## wurtzite AlN (No. 186), O interstitial defect (O_i), neutral defects at 1e20 cm⁻³
r2SCAN + T-matrix and Boltzmann transport results
remark: this method missed its lab check
average defect scattering rate of 2 THz phonons from the force-constant difference alone: 0.37 ns⁻¹
average defect scattering rate of 3 THz phonons from the force-constant difference alone: 2.0 ns⁻¹
average defect scattering rate of 4 THz phonons from the force-constant difference alone: 7.4 ns⁻¹
average defect scattering rate of 6 THz phonons from the force-constant difference alone: 73 ns⁻¹
average defect scattering rate of 8 THz phonons from the force-constant difference alone: 82 ns⁻¹
average defect scattering rate of 12 THz phonons from the force-constant difference alone: 49 ns⁻¹

## initially unpassivated copper (111) surface with iodine adsorbed to an areal density of 6.1 atoms/nm², reaction 1/2 I2(g) → I(surface), 0.66 nm² surface cell
rev-vdW-DF2//r2SCAN+rVV10 results
remark: r2SCAN+rVV10 missed its lab check
avg. reaction energy, zero to current coverage: -1.73 eV
average ΔE of reaction over the coverage range from 4.6 per nm² to the present coverage: -1.74 eV

## diamond cubic Si, C–H defect pair (C_i–H_i), charge +1, Cs symmetry, local vibrational mode: the highest of 7, mainly a stretch of C-H
HSE06 at r2SCAN's lattice results
harmonic wavenumber for a supercell of 64 lattice sites with single-k-point sampling: 2994 cm⁻¹

## c-In2O3, Ru interstitial defect (Ru_i)
DD-RSH-CAM results
remark: a lower state may be missing; less sure for a partly filled d or f shell; the host's gap may be too wide; this method missed its lab check
charge-state transition level (+4/+3) referenced to the VBM: 1.58 eV
charge-state transition level (+4/+3) under the CBM: 2.09 eV
charge-state transition level (+3/+2) referenced to the VBM: 2.31 eV
charge-state transition level (+3/+2) under the CBM: 1.36 eV

## porous organosilicate glass (SiCOH) with a CH3:Si ratio of 2:3 (Si27C18O45H54 model), one Kr atom, at the migration bottleneck of one glass model, centred 2.64 Å from the nearest atom before gas insertion, tightest contact 2.87 Å from guest Kr to host H
r2SCAN+rVV10 results
remark: not checked against measurements; the glass is a bond-switching model; a lower path may be missing; the top is approximate, as no saddle converged
gas permeation barrier, taken as the maximum insertion energy along the easiest path through the glass with respect to the free gas: -0.11 eV
Ea for diffusion (highest transition state on the easiest route through the glass vs. the most stable site): 0.11 eV
zero-point energy correction to the permeation barrier: 0.01 eV

## Ru(0001) (clean surface), reaction HfCl4 → HfCl3* + Cl* at a full inhibitor layer of hexanethiol (bound by HexSH → C6H13S* + ½ H2; 5.7 per nm²), less one molecule per cell,, 1.57 nm² supercell
r2SCAN+rVV10 results
remark: not checked against measurements; the inhibitors move aside, over an unknown barrier
reaction energy before product desorption, relative to the separated reactants: -1.19 eV

## Al solute at the fcc Rh Σ3 (111)[1-10] STGB (coherent twin), substitutional at Rh site, 1.33 solute atoms/nm²
r2SCAN + Landauer transport results
remark: this method missed its lab check on pure metals' clean boundaries; may not be converged
change in specific resistance relative to the clean grain boundary: 0.0815 fΩ m²
resistance–area product (RA): 0.155 fΩ m²
mean reflection coefficient for electrons: 25.6 %
Landauer conductance per unit cross-sectional area: 1.648 ×10¹⁵ S/m²

## the reaction NbBr3* → NbBr2* + Br* on Si-terminated NbSi2(10-12)
optB88-vdW//rev-vdW-DF2 results
remark: the same calculation in rev-vdW-DF2 missed its lab check; the surface itself rearranges
reaction barrier measured from the adsorbed reactant: 0.38 eV

## *SiHCl3 → *SiCl3 + *H on t-WSi2(112) (tetragonal phase, Si-terminated)
harmonic transition-state theory on rev-vdW-DF2 results
remark: this method missed its lab check on barriers
decadic logarithm of the forward rate coefficient in s⁻¹ at 200 °C: 7.7
decadic logarithm of the forward rate coefficient in s⁻¹ at 300 °C: 8.4
decadic logarithm of the forward rate coefficient in s⁻¹ at 400 °C: 8.9
300 °C reverse rate constant per site at unit coverages, log10(k/s⁻¹): -2.6
log10 of the probability of reaction per surface impingement from the gas at 300 °C: -4.4

## gas-phase dissociation RuCpMe(CO) → RuCp(CO) + CH3
PBE0-D3(BJ)//ωB97X-D3(BJ) results
remark: not checked against measurements
bond cleavage energy at 0 K: 2.44 eV

## diamond-cubic Ge (No. 227), substitutional Mn (Mn_Ge), M_tot = 4 μ_B at q = -1, M_tot = 5 μ_B at q = -2
DFT-r2SCAN results
remark: such values missed their lab check
Franck–Condon energy EFC in final charge state -1, from the ground-state geometry of initial charge state -2: 0.03 eV
Huang-Rhys parameter for charge state -1, from the relaxed geometry of charge state -2: 3.2
effective phonon energy ħΩ in charge state -1, along the -1/-2 configuration coordinate: 10 meV
Franck–Condon energy EFC in final charge state -2, from the ground-state geometry of initial charge state -1: 0.05 eV
Huang-Rhys parameter for charge state -2, from the relaxed geometry of charge state -1: 4.0
effective phonon energy ħΩ in charge state -2, along the -1/-2 configuration coordinate: 11 meV

## monoclinic ZrO2 (No. 14), substitutional In on the Zr site (In_Zr), M_tot = 2 μ_B at q = +1, M_tot = 1 μ_B at q = 0
DD-r2SCAN + one-dimensional multiphonon theory with HSE06 coupling results
remark: the same atoms are lower as another defect; the host also self-traps holes; from an extrapolated curve; near or past the s-wave limit, so it only shows fast capture; such values missed their lab check badly, and real capture can be far faster
σp(T = 300 K) for direct multiphonon capture of a hole at a defect of charge 0: 4.2e-14 cm²

## wurtzite AlN with Mg on 16.7% of the cation sites and Si on 16.7% of the cation sites, (0001) film at -3% biaxial strain, one quasi-random Al32Mg8Si8N48 cell
DFT-r2SCAN results
remark: the same calculation in r2SCAN+rVV10 missed its lab check
k_t²: 2.2 %

## amorphous InGaZnO4 of low density (4.75 g/cm³), In atom (bonded to 5 O at 2.07 to 2.45 Å), defect-free, quenched sample 6
DFT-r2SCAN results
remark: such values missed their lab check, which had only other elements; a learned potential made the glass
¹¹⁵In quadrupolar coupling constant C_Q: 336 MHz
EFG tensor asymmetry: 0.38

## Cl-covered Ge(001)-2×1, reaction GeH4(g) + Cl* → H* + GeH3Cl(g) (exchange with a surface group; the two bonds swap partners) at a surface Sn atom next to Ge, 2.56 nm² cell
ωB97M-V//r2SCAN+rVV10 results
remark: not checked against measurements
adsorption energy before reaction (negative if bound): -0.24 eV
ΔE_rxn from the separated reactants to the separated products: 0.12 eV
reaction energy ΔE, separated reactants → adsorbed products (before desorption): -0.23 eV
product desorption energy: 0.34 eV

## gaseous SbH2Br, name: bromodihydridoantimony
B2GP-PLYP-D3(BJ)//ωB97X-D3(BJ) results
remark: not checked against measurements
first vertical ionization energy: 9.63 eV
IE_ad (rearranged cation structure): 9.09 eV
vertical first electron affinity: 0.18 eV
adiabatic electron affinity: 1.08 eV
vertical detachment energy (VDE) of the anion: 1.96 eV

## rutile SnO2 (P42/mnm), interstitial W
r2SCAN with HSE06 band edges results
remark: a lower state may be missing; spin-orbit coupling matters here, and is left out; less sure for a partly filled d or f shell; an unsure finite-size correction; the host's gap may be too narrow; the guest may have taken a host atom's site
charge-state transition level (+6/+4) referenced to the VBM: 1.09 eV
charge-state transition level (+6/+4) under the CBM: 1.76 eV

## Al(CH2CHCH2)(CH3)* → Al(CH2CHCH2)* + CH3* on Al/Co-terminated CoAl(110)
rev-vdW-DF2 results
remark: this method puts whole depositions too far uphill
reaction energy at infinite separation of the adsorbed species: 0.14 eV

## vacant N site near the interface of Si3N4 on both polar faces of Al0.25Ga0.75N, 0.8 Å into the Al0.25Ga0.75N from interface 2 (N-face (000-1) Al0.25Ga0.75N against Si3N4), site bonded to 3 Ga + 1 Si
DFT-HSE06 results
remark: one site in one model
integrated spin density in charge state +2: 1 Bohr magnetons
d(Ga–Ga), shortest across the vacancy in the +2 charge state: 3.49 Å
largest local magnetic moment by Hirshfeld analysis, on Ga, charge state +2: 0.19 Bohr magnetons

## CH3CH2CH* ⟶ CH3CH2C* + H* at the Si-terminated (011) facet of PtSi (lattice constants b < a < c)
r2SCAN+rVV10//rev-vdW-DF2 results
remark: not checked against measurements; the surface itself rearranges
reaction energy at infinite separation of the adsorbed species: 0.22 eV

## V_O at the 180° (100) domain wall in orthorhombic Pca2_1 Hf0.5Zr0.5O2, tetragonal distortion pattern retained, polar layers in registry, alternating cation planes along [001], q = 0, defect at fractional coordinates (0.25, 0.25, 0.25) of the nonpolar parent, 4-coordinate O site, 51 Å² of wall per defect
r2SCAN+rVV10 results
remark: not checked against measurements
absolute domain-to-domain energy difference of the defect: 0.038 eV

## α-cristobalite SiO2(101) with 4.9 Q³ silanols/nm², Cl atom (in Cl3H2MoN; bonded to Mo; accepting 2 H bonds from O) of the adsorbed product of the step O-MoCl4* + NH3 → O-MoCl3(NH2)* + HCl (earlier: MoCl5 binds at O-H and loses Cl as HCl), 0.61 nm⁻² coverage
r2SCAN+rVV10 results
remark: the product may have lower forms
interatomic distance between bonded Cl and Mo atoms: 2.41 Å
shortest H···acceptor distance among hydrogen bonds accepted from O: 2.37 Å
z − z(top heavy atom of the adsorbate-free surface): 2.1 Å

## amorphous phase of In-Ga-Zn-O with 2:3:1 cation stoichiometry, O atom (bonded to 3 Ga at 1.85 to 1.95 Å), pristine, quenched model 1
HSE06 on r2SCAN geometries results
remark: such values missed their lab check; a learned potential made the glass
C_Q(¹⁷O): 6.00 MHz

## two-atom system of uncharged S and Rh in free space, lowest state found, E(AB) − E(A) − E(B)
scalar-relativistic LDA results
remark: not checked against measurements
interatomic potential energy U(r) at r = 0.6 Å: 745.4 eV
interatomic potential energy U(r) at r = 0.7 Å: 450.7 eV
interatomic potential energy U(r) at r = 0.8 Å: 275.2 eV
interatomic potential energy U(r) at r = 0.9 Å: 163.4 eV
interatomic potential energy U(r) at r = 1 Å: 96.20 eV
interatomic potential energy U(r) at r = 1.1 Å: 56.45 eV